We ran LDA on a bilayer of GaSe-type Ga2SeTe (Se-Ga-Ga-Te from the bottom) on ZrSe2 midway between AbC AbbA and AbC BccB stacking (sites lettered from the bottom, anions in capitals, strained to a common lattice) (remark: not checked against measurements; rough, as the gap is nearly or fully closed) and found that its energy relative to AbC AbbA stacking is 34.94 meV per unit cell, its interlayer distance between facing atomic planes is 3.082 Å and its out-of-plane potential difference (top minus bottom, in vacuum) is 512.8 mV.
We ran r²SCAN+rVV10 on a bilayer of GaSe-type GaInSe2 (Se-In-Ga-Se from the bottom) on ZrSe2 with its upper layer shifted 7/12 of the cell's long diagonal from AbC CaaC stacking (sites lettered from the bottom, anions in capitals, strained to a common lattice, AbC AbbA is at 1/3) (remark: not checked against measurements) and found that its energy relative to AbC AbbA stacking is 17.07 meV per unit cell, its interlayer distance between facing atomic planes is 3.258 Å and its out-of-plane potential difference (top minus bottom, in vacuum) is 302.4 mV.